DFT-HSE06 run on N vacancy near the SiO2/Si3N4 interface, interface 1, depth 3.1 Å into a-Si3N4, 3 silicon neighbors (remark: one site in one model; a metastable level; the glass itself may hold the carrier; a nearby site is lower; a lower state of another sort isn't counted; this method missed its lab check; includes rebonding) finished: energy of the vertical -1 → -2 charge transition level measured from the valence band edge of amorphous Si3N4 = 4.71 eV, reorganisation energy released in charge state -2 after vertical charge transition from -1 = 0.69 eV, energy of the vertical -2 → -1 charge transition level measured from the valence band edge of amorphous Si3N4 = 2.38 eV, reorganisation energy released in charge state -1 after vertical charge transition from -2 = 1.65 eV, ΔQ between the relaxed geometries of charge states -1 and -2 = 8.3 amu^½ Å